At the r2SCAN+rVV10 level, initially bare α-quartz SiO2(0001), closed by siloxane bridges, after adsorbing 0.7 HCl per nm² (1.44 nm² cell) (remark: a rebuilt layer, which a real surface needn't reach; from a provisional projection) shows a mean ICOHP of the intact back bonds to Si before the modification (surface O bonded to 1 H of the added atoms) of -8.95 eV and a mean ICOHP of the intact back bonds to Si after the modification (surface O bonded to 1 H of the added atoms) of -9.46 eV. At the r2SCAN+rVV10 level, Si(110) with top-site H termination (one H per top Si atom) and 0.8 Cl per nm² substituted for H (1.25 nm² cell) (remark: from a provisional projection) shows a mean ICOHP of the intact back bonds to Si before the modification (surface Si bonded to 1 Cl of the added atoms) of -5.56 eV and a mean ICOHP of the intact back bonds to Si after the modification (surface Si bonded to 1 Cl of the added atoms) of -5.57 eV. According to r2SCAN+rVV10, HF-adsorbed β-Si3N4(10-10) (3.0 molecules/nm², initially bare) (1.32 nm² cell) (remark: a rebuilt layer, which a real surface needn't reach; from a provisional projection) has a mean ICOHP of the intact back bonds to Si before the modification (surface N bonded to 1 H of the added atoms) of -10.63 eV and a mean ICOHP of the intact back bonds to Si after the modification (surface N bonded to 1 H of the added atoms) of -8.55 eV.